Calculated properties

ε-AuSn2; r²SCAN; formation energy -0.09 eV per atom [experiment: formation enthalpy -42.43 kJ/mol, or -0.1466 eV/atom (ε, 273 K)]
Mg15WSi16O48 (space group Cm); r²SCAN; volume 8.5 Å³ per atom